reaction Rh(MeCp)(chd)* + O* → Rh(cyclo[C(CH2)CHCHCHCH])(chd)* + OH* on Rh(111) precovered with 7.6 O per nm², 1.57 nm² cell, chd: 1,3-cyclohexadiene
functional: r2SCAN+rVV10//rev-vdW-DF2
remark: the same calculation in rev-vdW-DF2 missed its lab check on clean surfaces' barriers; includes a transfer of charge that depends on the cell, and is probably overstated; the layer has a lower arrangement that the search missed; the layer rearranges into a higher form than its reference, and a lower one may exist; the search may have missed a lower arrangement of the layer; the slab's lower magnetic state isn't used
activation barrier from the separately adsorbed reactants: 1.06 eV